Calculated properties

compound  system  method  remark  work function [eV]  experiment
NTi(110) slab  6.0 Å thick film  DFT-PBEsol  -  3.07  NTi (Fm-3m): work function = 3.75 eV
GaInS2  Ge_Ga defect in a sheet, 25% Ge doping  DFT-r2SCAN  doubtful  4.84  -